With DFT-LDA, we obtain for polar orthorhombic (Pca21) Hf0.25Zr0.75O2 with Sr on 3.12% of the cation sites and compensating vacancies on 1.56% of the O sites (zero stress, one Zr24Hf7SrO63 special quasirandom structure (SQS)) an average low-frequency dielectric constant at constant strain of 24.0, a static relative permittivity ε_r along the long axis a at constant strain of 20.9, a κ along b (static, fixed strain) of 25.5 and a static k value along the polar c axis at fixed strain of 25.6. With DFT-LDA, we obtain for Gd,F-codoped polar orthorhombic ZrO2 (Pca2₁) with Gd on 12.5% of cation sites and F on 6.25% of anion sites (zero stress, one Zr28Gd4O60F4 special quasirandom structure (SQS)) an average low-frequency dielectric constant at constant strain of 23.8, a static relative permittivity ε_r along the long axis a at constant strain of 20.6, a κ along b (static, fixed strain) of 25.2 and a static k value along the polar c axis at fixed strain of 25.7. With DFT (r2SCAN), we obtain for monoclinic P21/c ZrO2 with 3.12% cation-site Ba doping and 1.56% of O sites vacant for charge compensation (epitaxially strained to the (111) plane of the polar phase at +2% biaxial strain, in its own lowest-energy orientation, single Zr31BaO63 SQS) (remark: not checked against measurements) an average low-frequency dielectric constant at constant strain of 21.9, an out-of-plane static permittivity at fixed strain, long axis about 55° and twofold axis about 55° from the film normal, with the normal inside the obtuse monoclinic angle of 23.0, a mean electronic dielectric constant of 4.97, a lowest principal clamped static permittivity ε^S of 18.3, an intermediate principal component of the static permittivity tensor (clamped) of 23.4 and a maximum principal value of the clamped static dielectric tensor (constant strain) of 23.9. With DFT (PBEsol), we obtain for Y-doped tetragonal (P42/nmc) ZrO2 with Y on 6.25% of cation sites and compensating vacancies on 1.56% of O sites (epitaxially strained to the (111) plane of the polar phase at -3% biaxial strain, in its own lowest-energy orientation, single Zr30Y2O63 SQS) (remark: the same calculation in r2SCAN+rVV10 missed its lab check; the tetragonal cell is distorted, and is tetragonal only on average) an average low-frequency dielectric constant at constant strain of 27.8, a static permittivity normal to the film at fixed strain, with its fourfold axis at about 55° to the film's normal of 29.8, a lowest principal clamped static permittivity ε^S of 19.2, an intermediate principal component of the static permittivity tensor (clamped) of 30.1 and a maximum principal value of the clamped static dielectric tensor (constant strain) of 34.3.